DFT results

We ran derived from harmonic phonons (r2SCAN+U, with PBE+U's Born charges) on elpasolite-type K<sub>2</sub>LiFeF<sub>6</sub> (Fm-3m, #225) and found that its harmonic volumetric phonon heat capacity ρc_v at 298 K calculated with r²SCAN+U is 2.83 MJ/(m³·K).
In the lab, GaO(OH) (phase not stated) shows a density of 5.23 g/cm³ (orthorhombic). When beta-GaO(OH) (Pmn2<sub>1</sub>, #31) is calculated with r2SCAN+D4, the mass per unit volume is 5.49 g cm⁻³ and the decomposition energy ΔE<sub>d</sub> (compound minus competing phases) is 14 meV atom⁻¹.
We ran r2SCAN+U on MgNiF<sub>4</sub> (Cmmm, #65) and found that its mass per unit volume is 4.00 g cm⁻³ and its decomposition energy ΔE<sub>d</sub> (compound minus competing phases) is 2 meV atom⁻¹.
When Rb2AgPdI5 (P4/mmm) is calculated with r2SCAN+rVV10, the electron band mass is 0.23 m_e.
When KBiS2 (R-3m) is calculated with r²SCAN, the formation energy is -0.93 eV atom⁻¹.
When Ho<sub>9</sub>Ti<sub>6</sub>TaO<sub>28</sub> (R-3m, #166) is calculated with r²SCAN (remark: 4f moments left out), the net magnetic moment μ is 0.00 μB per atom.
We ran r²SCAN on pyrite-type CoPS and found that its average volume per atom is 13.2 Å³ per atom.
When TaMoS4 (P-6m2) is calculated with r²SCAN, the average volume per atom is 19.8 Å³ per atom.